{"compound": "reaction RuCl2(CO)3* + H* → RuCl(CO)3* + HCl* on Ru/Si-terminated CsCl-type RuSi(110) precovered with 10.3 H per nm²", "system": "cell cross-section 0.97 nm^2", "method": "rev-vdW-DF2", "transition-state Ru–Cl bond length for the bond being broken [Å]": 3.31, "d_TS(Cl-H), forming bond [Å]": 1.35, "absolute value of the transition-state imaginary frequency, frozen slab [cm-1]": 44, "net Bader charge of the adsorbate at the transition state [e]": -0.75, "zero-point energy correction to the forward activation energy [eV]": -0.03}